Computed values

- AgAu3Ca2S8Si2 [No. 3]: r2SCAN (remark: doubtful: the cell and its end members may not have kept one structure) mixing enthalpy with respect to I222 CaAu2SiS4 and I222 CaAg2SiS4 8.214 meV per atom